DFT results

When MnPd6In3 [P21/m] is calculated with DFT-r2SCAN, the E_form is -0.52 eV/atom.
We ran r2SCAN+rVV10 on La6US12 [R-3] and found that its E_form is -2.26 eV/atom.
We ran r2SCAN+rVV10 on Li(H2Se)(SeH) [C2/m] and found that its E_form is -0.33 eV/atom.
We ran DFT-r2SCAN on Zr2PdC [Cmcm] and found that its E_form is -0.81 eV/atom.
We ran r2SCAN+rVV10 on C14H16N2OPd [P-1] and found that its E_form is -0.07 eV/atom.
When C14H16N2NiO6 [P21/c] is calculated with r2SCAN+rVV10, the E_form is -0.42 eV/atom.
When RbKZn2Br6 [C2/c] is calculated with r2SCAN+rVV10, the E_form is -1.38 eV/atom.
When Ti2Sb [I4/mmm] is calculated with DFT-r2SCAN, the E_form is -0.49 eV/atom.
When KTlSn2Cl6 [C2/c] is calculated with r2SCAN+rVV10, the E_form is -1.42 eV/atom.
We ran DFT-r2SCAN on TaCoAu2 [P4mm] and found that its E_form is -0.01 eV/atom.
We ran DFT-r2SCAN on Zr2Ir2Ga [Immm] and found that its E_form is -0.88 eV/atom.
We ran DFT-r2SCAN on YAu4In3 [R-3m] and found that its E_form is -0.45 eV/atom.
We ran DFT-r2SCAN on Ti10AuSb5 [I422] and found that its E_form is -0.57 eV/atom.
We ran r2SCAN+U on Cs2Fe2P3O8F7 [Aea2] and found that its E_form is -2.61 eV/atom.
When Na2SrIrO4 [I-4m2] is calculated with DFT-r2SCAN, the E_form is -1.77 eV/atom.
When C9H13NOS2 [P21/m] is calculated with r2SCAN+rVV10, the E_form is -0.17 eV/atom.